Calculated properties

Formula & Space group & Theory & Result & lab value \\
\hline
AsCoCuO5 & Pnma, no. 62 & r2SCAN+U+rVV10 & volumetric mass density 4.98 g/cm^3; energy relative to competing phases 65 meV per atom & - \\
Mg2MnO6Sn & P6_3/mcm, no. 193 & r2SCAN+U+rVV10 & volumetric mass density 4.60 g/cm^3; energy relative to competing phases 210 meV per atom & - \\
Ir3Si4W & P-6m2, no. 187 & DFT (r2SCAN) & volumetric mass density 12.86 g/cm^3; energy relative to competing phases 343 meV per atom; E_coh 6.28 eV/atom; D(EF) 0.42 per eV per atom & - \\
K8Os3Nb5O24 & I4/mmm & DFT (r2SCAN) & volumetric mass density 5.81 g/cm^3; energy relative to competing phases 4 meV per atom; E_coh 5.57 eV/atom & - \\
FeRuSi & Pnma, no. 62 & DFT (PBEsol) & volumetric mass density 8.73 g/cm^3; energy relative to competing phases 71 meV per atom; D(EF) 0.73 per eV per atom & - \\
GePt4 & P-4m2, no. 115 & DFT (r2SCAN) & volumetric mass density 17.82 g/cm^3; energy relative to competing phases 144 meV per atom; E_coh 5.43 eV/atom; D(EF) 1.10 per eV per atom & - \\
MnFe2O4 & P4122 & r2SCAN+U & volumetric mass density 4.99 g/cm^3; energy relative to competing phases 22 meV per atom & MnFe2O4 (spinel, Fd-3m): density = 5 g/cm³ (X-ray density) \\
O5Sr3Zn2 & C2, no. 5 & DFT (r2SCAN) & volumetric mass density 5.10 g/cm^3; E_coh 4.67 eV/atom & - \\
Fe2SnZr2 & P4/mbm, no. 127 & DFT (r2SCAN) & volumetric mass density 7.61 g/cm^3; energy relative to competing phases 160 meV per atom; E_coh 5.02 eV/atom; D(EF) 0.54 per eV per atom & - \\
CaFeMoO4 & Pmc2_1, no. 26 & r2SCAN+U & volumetric mass density 5.37 g/cm^3; energy relative to competing phases 14 meV per atom & - \\
CrGa2ScSe6 & P3m1, no. 156 & r2SCAN+rVV10 & volumetric mass density 5.04 g/cm^3; energy relative to competing phases 25 meV per atom; E_coh 4.06 eV/atom & - \\
Nb2SiSn2Zr3 & P6_3/mmc, no. 194 & DFT (r2SCAN) & volumetric mass density 7.44 g/cm^3; energy relative to competing phases 44 meV per atom; E_coh 5.75 eV/atom; D(EF) 0.62 per eV per atom & - \\